Computed values

[PBEsol on HSE06 geometries] rutile SnO2 in P42/mnm, tetragonal, Bi on the Sn site, charge 0, spin 1/2, about D2h symmetry, nucleus: Sn with 6 O at 2.06 to 2.07 Å, 4.75 Å from the atom with the most spin, mean of 4 alike (remark: the isotropic part lacks core polarization): ¹¹⁹Sn isotropic hyperfine parameter = -101 MHz, anisotropic part (A∥ − a)/2 of the ¹¹⁹Sn hyperfine interaction = -0.08 MHz